[DFT-r2SCAN] CoPt [Pmma], (101) surface, ending in Co over Pt: surface energy γ = 2.0 J/m²
[DFT-r2SCAN] SmNiO3 [Pnma], (121) surface, ending in 4 O over O (remark: 4f moments left out): site-projected magnetic moment of the outermost Ni atoms = 0.85 Bohr magnetons
[DFT-r2SCAN] tetragonal PdB2O4 [I-42d, no. 122], self-trapped hole polaron: self-trapping energy = 0.01 eV, level position above the VBM = 0.35 eV, strain energy of the distorted lattice = 0.34 eV
[DFT-r2SCAN] wilkmanite (Ni3Se4) [C2/m, no. 12], (001) slab, terminated by Se over Ni: surface energy γ = 0.3 J/m²
[r2SCAN+U] YFe2O4 [C2/m]: average volume per atom = 13 A^3/atom
[DFT-r2SCAN] rock-salt TaN, dilute Sr_Ta defect (remark: with a chemical potential of -0.6 eV for the replaced atom): impurity solution energy relative to its pure element = -1.41 eV
[r2SCAN with HSE06 band edges] rhombohedral BiScB2O6 [R-3, no. 148], Sn_Bi defect: zero-phonon line energy E_ZPL for capture of an electron by the defect with charge 0 = 2.75 eV, relaxation energy for electron capture in charge state 0 = 1.31 eV, mean phonon energy ħω for electron capture at q = 0 = 67 meV, Huang–Rhys factor (lower bound) for electron capture in the 0 charge state = 19.5, classical nonradiative multiphonon (NMP) barrier for electron capture in charge state 0 = 0.39 eV, emission peak energy for radiative electron capture in charge state 0 = 1.44 eV
[r2SCAN+rVV10 with HSE06 band edges] triclinic C15H15NSe2 [P-1, no. 2]: p-type pinning level above the valence band edge = 1.06 eV, n-type pinning energy below the conduction band minimum = 1.24 eV